Computed values

When Mo3VSe4Te4 (Cm, #8) (uniaxial strain ∥ [100]: +0.5%) is calculated with vdW-DF-C09, the electronic DOS in a window of about ±0.4 eV centered on the Fermi energy is 0.458 states/eV per atom.

When InB5N3P3 (Amm2, #38) is calculated with r²SCAN, the electronic DOS in a window of about ±0.4 eV centered on the Fermi energy is 0.277 states/eV per atom.

We ran rSCAN on WMoN2 (P3m1, #156) and found that its electronic DOS in a window of about ±0.4 eV centered on the Fermi energy is 0.367 states/eV per atom.

When Ga6SbBi5 (Cm, #8) (uniaxial strain ∥ [010]: -4.5%) is calculated with BLYP, the electronic DOS in a window of about ±0.4 eV centered on the Fermi energy is 0.166 states/eV per atom and the uniaxial stress (tension positive) is -2.143 GPa.

We ran GGA-PBEsol on pyrite-type NiS2 and found that its electronic DOS in a window of about ±0.4 eV centered on the Fermi energy is 0.722 states/eV per atom.

We ran GFN1-xTB (tight binding) on AlB5N4P2 (P3m1, #156) and found that its electronic DOS in a window of about ±0.4 eV centered on the Fermi energy is 0.223 states/eV per atom.

We ran WC on Hf4Ti4Si5 (Cmmm, #65) (biaxially strained by +3% in the (001) plane) and found that its electronic DOS in a window of about ±0.4 eV centered on the Fermi energy is 0.985 states/eV per atom.

We ran GGA-PBE on LiCuZr4Sb6 (I-42m) (-3% uniaxial strain along [110]) and found that its electronic DOS in a window of about ±0.4 eV centered on the Fermi energy is 0.560 states/eV per atom.

We ran revTPSS on SnSi5C3Ge3 (P3m1, #156) and found that its electronic DOS in a window of about ±0.4 eV centered on the Fermi energy is 0.133 states/eV per atom.

We ran GGA-PBE on TiAl (Pmm2, #25) and found that its electronic DOS in a window of about ±0.4 eV centered on the Fermi energy is 1.081 states/eV per atom and its energy relative to the ordered Pmmm structure is -32.47 meV atom⁻¹.

We ran r²SCAN on Sn3C2Ge (P6_3mc, #186) and found that its electronic DOS in a window of about ±0.4 eV centered on the Fermi energy is 0.192 states/eV per atom.

We ran LAK on Li2La2Ti3Se10 (I4/mmm) (at 4 GPa) and found that its electronic DOS in a window of about ±0.4 eV centered on the Fermi energy is 0.113 states/eV per atom.